Q: What does r²SCAN-D4//ωB97X-D3(BJ) give for the gas-phase dissociative electron attachment e⁻ + tfac → CH3C(O)CHCO⁻ + CF3 (parent molecule: the neutral radical of the trifluoroacetylacetonato ligand) (remark: not checked against measurements)?
A: The thermodynamic threshold energy at 0 K is 0.22 eV.

Q: What does B2GP-PLYP-D3(BJ)//ωB97X-D3(BJ) give for dissociative ionization of gaseous Fe(CO)<sub>3</sub>(PH<sub>3</sub>) to Fe(CO)<sub>2</sub>(PH<sub>3</sub>)⁺ + CO + 2e⁻ by electron impact (remark: not checked against measurements; a ground state's spin is unsure; spin-contaminated)?
A: The thermodynamic threshold energy at 0 K is 7.92 eV.

Q: What does r²SCAN-D4//ωB97X-D3(BJ) give for the gas-phase dissociative ionization e⁻ + SnMe(OH) → Sn(OH)⁺ + CH3 + 2 e⁻ (remark: not checked against measurements)?
A: The thermodynamic threshold energy at 0 K is 9.07 eV.

Q: What does B2GP-PLYP-D3(BJ)//ωB97X-D3(BJ) give for the gas-phase dissociative ionization e⁻ + MoOBr2 → MoOBr⁺ + Br + 2 e⁻ (remark: not checked against measurements)?
A: The thermodynamic threshold energy at 0 K is 11.99 eV.

Q: What does PBE0-D3(BJ)//ωB97X-D3(BJ) give for the gas-phase dissociative ionization e⁻ + CH2FCl → CH2Cl⁺ + F + 2 e⁻?
A: The thermodynamic threshold energy at 0 K is 13.42 eV.

Q: What does r²SCAN-D4//ωB97X-D3(BJ) give for the gas-phase dissociative ionization e⁻ + NbO(OMe)3 → NbO(OMe)2 + OCH3⁺ (rearranged) + 2 e⁻ (remark: not checked against measurements)?
A: The thermodynamic threshold energy at 0 K is 11.92 eV.

Task: estimate the B2GP-PLYP-D3(BJ)//ωB97X-D3(BJ) result for the gas-phase ion-pair formation e⁻ + GaMeF → GaF⁺ + CH3⁻ + e⁻ (remark: not checked against measurements).
Answer: thermodynamic threshold energy at 0 K 11.26 eV

Q: What does ωB97M-V//ωB97X-D3(BJ) give for the gas-phase DEA channel Te(CF<sub>3</sub>)<sub>2</sub> + e⁻ → Te(CF<sub>3</sub>)⁻ + CF<sub>3</sub> (remark: not checked against measurements)?
A: The thermodynamic threshold energy at 0 K is -0.42 eV.

Task: estimate the PBE0-D3(BJ)//ωB97X-D3(BJ) result for the gas-phase dissociative ionization e⁻ + nPrSH → C2H5 + CH2SH⁺ + 2 e⁻ (parent molecule: 1-propanethiol) (remark: not checked against measurements).
Answer: thermodynamic threshold energy at 0 K 11.03 eV

Task: estimate the CCSD(T)//ωB97X-D3(BJ) result for the gas-phase dissociative ionization e⁻ + B(iPr)Cl2 → BCl2⁺ + iPr + 2 e⁻ (remark: not checked against measurements).
Answer: thermodynamic threshold energy at 0 K 11.59 eV

Q: What does B2GP-PLYP-D3(BJ)//ωB97X-D3(BJ) give for the gas-phase dissociative ionization e⁻ + Rh(acac)(C4H6) → Rh(C4H6)⁺ + acac + 2 e⁻ (acac: acetylacetonato, ligand: butadiene) (remark: not checked against measurements)?
A: The thermodynamic threshold energy at 0 K is 10.71 eV.

Task: estimate the PBE0-D3(BJ)//ωB97X-D3(BJ) result for the gas-phase dissociative electron attachment e⁻ + HfF4(C2H4) → HfF4⁻ + C2H4 (remark: not checked against measurements).
Answer: thermodynamic threshold energy at 0 K -0.08 eV

Task: estimate the PBE0-D3(BJ)//ωB97X-D3(BJ) result for AlCl₂⁺ formation from gas-phase AlFCl₂ (e⁻ + AlFCl₂ → AlCl₂⁺ + F + 2e⁻) (remark: not checked against measurements).
Answer: thermodynamic threshold energy at 0 K 14.26 eV

Task: estimate the B2GP-PLYP-D3(BJ)//ωB97X-D3(BJ) result for the gas-phase dissociative ionization e⁻ + Hf(MeCp)Me → HfMe⁺ + MeCp + 2 e⁻ (remark: not checked against measurements).
Answer: thermodynamic threshold energy at 0 K 10.79 eV

Q: What does B2GP-PLYP-D3(BJ)//ωB97X-D3(BJ) give for the gas-phase ion-pair formation e⁻ + Ru(C4H6)(CO)2 → Ru(CO)2⁻ + 1,3-C4H6⁺ + e⁻ (ligand: butadiene) (remark: not checked against measurements)?
A: The thermodynamic threshold energy at 0 K is 10.22 eV.

Task: estimate the PBE0-D3(BJ)//ωB97X-D3(BJ) result for the polar dissociation of an isolated RuI(CO)<sub>4</sub> molecule to RuI(CO)<sub>3</sub>⁻ and CO⁺ by electron impact (remark: not checked against measurements).
Answer: thermodynamic threshold energy at 0 K 12.39 eV

Task: estimate the r²SCAN-D4//ωB97X-D3(BJ) result for the NbOCl⁺ + O + 2e⁻ channel in electron ionization of gaseous NbO<sub>2</sub>Cl (remark: not checked against measurements).
Answer: thermodynamic threshold energy at 0 K 14.72 eV

Task: estimate the ωB97M-V//ωB97X-D3(BJ) result for dissociative electron capture by gaseous NFBr to give NF + Br⁻ (remark: not checked against measurements).
Answer: thermodynamic threshold energy at 0 K -1.82 eV

Task: estimate the B2GP-PLYP-D3(BJ)//ωB97X-D3(BJ) result for the gas-phase ion-pair formation e⁻ + EtCpH → C7H9⁺ (SMILES C[CH]C1=CC=CC1) + H⁻ + e⁻ (parent molecule: 1-ethylcyclopentadiene) (remark: not checked against measurements).
Answer: thermodynamic threshold energy at 0 K 9.22 eV

Task: estimate the PBE0-D3(BJ)//ωB97X-D3(BJ) result for the gas-phase dissociative ionization e⁻ + CCl2Br2 → CCl2Br⁺ + Br + 2 e⁻.
Answer: thermodynamic threshold energy at 0 K 10.13 eV

Task: estimate the CCSD(T)//ωB97X-D3(BJ) result for the gas-phase dissociative electron attachment e⁻ + InBr2I → InBr2 + I⁻ (remark: not checked against measurements).
Answer: thermodynamic threshold energy at 0 K -0.37 eV

Task: estimate the r²SCAN-D4//ωB97X-D3(BJ) result for electron-impact ion-pair formation from gas-phase SiHBr<sub>3</sub> giving SiHBr<sub>2</sub>⁺ and Br⁻ (remark: not checked against measurements).
Answer: thermodynamic threshold energy at 0 K 8.21 eV

Q: What does r²SCAN-D4//ωB97X-D3(BJ) give for the gas-phase dissociative electron attachment e⁻ + YH2(OH) → YH(OH)⁻ + H (remark: not checked against measurements)?
A: The thermodynamic threshold energy at 0 K is 2.25 eV.

Q: What does ωB97M-V//ωB97X-D3(BJ) give for the gas-phase dissociative electron attachment e⁻ + BCpCl2 → BCpCl⁻ + Cl (remark: not checked against measurements)?
A: The thermodynamic threshold energy at 0 K is 3.33 eV.